{"formula": "AlPSe2Te2", "case": "two-dimensional crystal, at the lattice parameters of AlVSe2Te2", "xc": "GGA-PBEsol", "mean nearest-neighbour (NN) spacing [Å]": 2.543, "geometric thickness (center to center of the outermost atoms) [Å]": 3.468, "avg. NN distance at the P site (6 neighbors) [Å]": 2.601}